compound, symmetry, system, functional, remark, result, experimental value
(1 0 2) Ag1 Cu1 Sn1 Te3 surface, "P21/m, #11", -, r2SCAN+rVV10, -, vacuum work function 5.1 eV, -
(1 0 2) Al1 Ir3 Si3 surface, "P41, #76", -, DFT (PBEsol), -, surface energy 2.1 J/m², -
Ge1 Sb4 Se7, "P-3m1, #164", -, optB86b-vdW, -, enthalpy of formation -0.3 eV atom⁻¹, -
Bi1 Li1 Ni30 O32, "P4/mmm, #123", -, r2SCAN+U, -, net magnetic moment μ 0.0 μ_B/atom, -
Ba1 O6 Pd1 Te2, "C2/m, #12", -, r2SCANh, -, average volume per atom 18 Å^3/atom, -
Ba4 O6 Sn1, "R-3c, #167", O vacancy (V_O), the study of a defect in HSE06 (with r2SCAN's lattice and size correction), -, donor ionisation energy EC − ED calculated with HSE06 1.51 eV; defect acceptor ionization energy EA − EV calculated with HSE06 4.09 eV; deepest defect level from the nearest band edge (HSE06) 1.63 eV, -
(01-12) F18 Ga3 K4 Li3 Tl2 surface, "P-3m1, #164", -, r2SCAN meta-GGA, -, surface energy 0.5 J/m², -
Cl1 I2 Y2, "C2/m, #12", -, HSE06 hybrid DFT, -, computed band gap 0.9 eV, -
Ge5 Mn3, "P-4n2, #118", -, r2SCAN meta-GGA, -, average formation energy E_f for a vacancy set 0.69 eV, -
Zr3C2Te, R-3m, -, r2SCAN meta-GGA, -, Wulff shape elongation 1; percentage area of the main crystallographic form in the equilibrium habit 92 %, -
Al2 Ba1 Ge2 N6 Sr1, "Pc, #7", -, DD-RSH-CAM, -, computed electronic band gap from the dielectric-dependent range-separated hybrid DD-RSH-CAM 4.68 eV, -
Be1 Hg1 Te8 Zn6, "P-42m, #111", -, r2SCAN+rVV10, -, net magnetic moment μ 0.0 μ_B/atom, -
(10-13) Co2 Cu1 Hf1 In1 Sn2 Ta2 surface, "P3m1, #156", treated as non-magnetic, r2SCAN meta-GGA, may be polar, surface energy 2.1 J/m², -
(0 0 1) Cd1 Ni2 O4 surface, "I41/amd, #141", -, r2SCAN meta-GGA, -, surface energy 1.0 J/m², -
Ge2 Ni1 Pt1, "Pmn21, #31", -, r2SCAN meta-GGA, -, shear elastic modulus 63 GPa; elastic modulus (E) 165 GPa, -
Si3 Te1 Ti5, "P21/c, #14", -, r2SCAN meta-GGA, -, shear elastic modulus 82 GPa; elastic modulus (E) 202 GPa, -
Ag1 Lu11 O28 Ta4, "P1, #1", -, r2SCANh, -, average volume per atom 13 Å^3/atom, -
B1 Ni1, "Pnma, #62", -, r2SCAN meta-GGA, -, density 7.28 g/cm^3; ΔE vs. competing phases 9 meV per atom; cohesive energy Ec 5.63 eV atom⁻¹; electronic DOS g(EF) 0.36 per eV per atom, "B1 Ni1 (CrB type, Cmcm): density = 7.13 g/cm³"
In1 Li3 N2, "Ia-3, #206", -, HSE06 hybrid DFT, -, computed minimum direct band gap 2.28 eV, -
K1 La1 S2, "R-3m, #166", -, "r2SCAN+rVV10, without spin-orbit coupling, over all directions", -, average electron effective mass 0.69 m0, -
C1 N1 Nb1 Sc1, "R3m, #160", -, r2SCAN meta-GGA, -, net magnetic moment μ 0.0 μ_B/atom, -
Ag3F2, C2/m, -, r2SCAN+rVV10, -, net magnetic moment μ 0.0 μ_B/atom, -
Co3 Ir1 Pt4, "P-3m1, #164", -, r2SCAN meta-GGA, -, largest site-resolved magnetic moment 2.21 μ_B; magnetization 0.00 T; absolute spin polarisation at the Fermi level 0.00 %; energy change from FM to the most stable non-FM ordering -6 meV per magnetic atom, -
Mg3W2TeO12, P2/c, (010) surface, r2SCAN meta-GGA, -, surface energy 0.8 J/m², -